* GaAlN2 (R3m), -1.6% biaxial strain in the (0001) plane: r²SCAN average electron effective mass 0.25 m0